Calculated properties

- Ru(0001) (clean surface), reaction RuCp2 → C10H9Ru* + H* (by C-H scission; RuCp2 = bis(cyclopentadienyl)ruthenium) at a full inhibitor layer of 3-hexyne (bound by hexyne → C6H9* + ½ H2; 3.2 per nm²), less one molecule per cell,, surface cell area 1.57 nm², p = 10 Pa: transition-state theory on optB88-vdW//r2SCAN+rVV10 (remark: not checked against measurements; an unconfirmed saddle; with estimated vibrations) Arrhenius activation energy of the reaction from the adsorbed state at 250 °C 1.25 eV, log10 of the forward rate constant from the adsorbed state (s⁻¹) at 250 °C 0.0, base-10 logarithm of the reverse rate coefficient in s⁻¹ at 250 °C 8.8, log10 of the reactive sticking coefficient at 250 °C -11.0
- wurtzite ZnO (No. 186), Se_O defect, neutral defects, 1 × 10²⁰ cm⁻³, directionally averaged: r2SCAN + T-matrix and Boltzmann transport (remark: this method missed its lab check) lattice contribution to the thermal conductivity at 200 K 46.5 W m-1 K-1, lattice contribution to the thermal conductivity at 400 K 23.8 W m-1 K-1, lattice contribution to the thermal conductivity at 600 K 15.7 W m-1 K-1
- Si at the coincidence interface of Ir(111) with β-Si3N4(0001), one solute atom per 1.60 nm², matched at 25:3 surface cells, rotated by 30°, Si3N4 strained by 3.2% and 3.2%: RPBE (remark: the same calculation in r2SCAN missed its lab check; an idealized interface, with no sites tried inside the Si3N4; includes a transfer of charge that parted faces wouldn't have) Rice-Wang change in work of separation per solute atom, solute on the Si3N4 fracture surface (negative if embrittling) 1.54 eV
- amorphous Al2O3 with 7.2 OH per nm², tricarbonyl(cycloheptatriene)molybdenum adsorbed on a full inhibitor layer of acetylacetone (enol) (bound by Hacac + OH* → C5H7O2* + H2O; 3.6 per nm²), less one molecule per cell,, 1.11 nm² cell, gas at 10 Pa: transition-state theory on optB88-vdW//r2SCAN+rVV10 (remark: not checked against measurements; one patch of a glass that a learned potential made; the slab has a lower form; with estimated vibrations) lg θeq for molecular adsorption at 250 °C, with no reactions considered -6.3
- gas-phase reaction ZnCl(O2CH) → ZnCl + O2CH: PBE0-D3(BJ) reactant Zn-O distance to the leaving group 2.017 Å, total Wiberg-Mayer bond index to the leaving ligand 0.42, net Bader charge on the leaving group in the reactant -0.66 e, vertical electronic dissociation energy (unrelaxed fragments) 435 kJ/mol
- gaseous Ge(OH)(OiPr), name: hydroxo(isopropoxo)germanium: PBE0-D3(BJ)//ωB97X-D3(BJ) (remark: not checked against measurements) IE_v 9.53 eV, adiabatic IP 8.94 eV, EA_adiab 0.25 eV, E(neutral) − E(anion) at the anion's equilibrium geometry 0.41 eV
- MoH2(cyclo[CCHCHCHCH])Cp adsorbed on Mo(110): rev-vdW-DF2 (remark: this method missed its lab check) reaction energy of formation from solid molybdenum, gaseous CH4 and gaseous H2 7.14 eV
- crystalline NiCl2 (R-3m), etch reaction NiCl2(s) + Htfac(g) → NiCl(tfac)(g) + HCl(g) (tfac = trifluoroacetylacetonate): rev-vdW-DF2//r2SCAN+rVV10 (remark: only r2SCAN+rVV10 has a lab check's verdict) ΔE_rxn per atom removed (overall reaction) 1.95 eV
- gas-phase reaction GaH2(NiPr2) → GaH + HNiPr2: transition-state theory on CCSD(T)//PBE0-D3(BJ) (remark: not checked against measurements) log10(k∞/s⁻¹) at 200 °C -12.5, log10(k∞/s⁻¹) at 300 °C -7.9, log10(k∞/s⁻¹) at 400 °C -4.8
- V_O near the SiO2/4H-SiC interface, polar (0001) and (000-1) faces, 0.7 Å into the amorphous SiO2 from interface 2, the C face, (000-1), of 4H-SiC against SiO2, at a site bonded to 1 C + 1 Si, Fermi level at the VBM of 4H-SiC, against O2 molecules: HSE06 (remark: one site in one model; not checked against measurements) defect formation energy in charge state +1 3.84 eV, defect formation energy in charge state 0 3.18 eV, defect formation energy in charge state -1 7.16 eV
- an adlayer of tmeda on Ni/Si-terminated NiSi(010) (axes b < a < c), 1.16 nm² cell, tmeda: tetramethylethylenediamine: rev-vdW-DF2 work function Φ at 1.7 nm⁻² 2.75 eV, Δq_Bader per adsorbate (mean, negative for electron gain) at 1.7 nm⁻² -0.03 e, work function Φ at 2.6 nm⁻² 2.50 eV, Δq_Bader per adsorbate (mean, negative for electron gain) at 2.6 nm⁻² -0.04 e
- Co(tmeda)Cl2 adsorbed on Co/Si-terminated CoSi(100) precovered with 14.1 Si per nm², 1.56 nm² cell, tmeda: tetramethylethylenediamine: rev-vdW-DF2 (remark: this method missed its lab check on clean surfaces; the surface itself rearranges; an adsorbed state may be short-lived) Ead (negative = bound) -2.30 eV